Formula  Symmetry  Method  Result
InScS2  P2  GGA-PBEsol  mass per unit volume 4.295 g cm⁻³; mean nearest-neighbour (NN) spacing 2.603 Å; unit cell dimension a 7.248 Å; b lattice parameter 3.363 Å; c lattice constant 7.402 Å; ∠(a, c) of the conventional cell 106.4 °
V<sub>3</sub>CoNi<sub>3</sub>Si<sub>5</sub>  R3m, #160  MACE-MPA-0 (machine-learned potential)  compression modulus 139 GPa
In<sub>5</sub>GaAlSb<sub>7</sub>  R3m, #160  GGA-PBEsol  V/N 26.2 A^3/atom
Mg<sub>2</sub>CdAuZn<sub>4</sub>  Pm, #6  PET-MAD-S 1.6 (machine-learned potential)  V/N 17.9 A^3/atom